Calculations on KRbSe<sub>5</sub> in Cm, monoclinic with r2SCAN+rVV10 yield an energy above hull of 5 meV/atom, a cohesive energy of 2.88 eV/atom and a density of 4.20 g/cm³.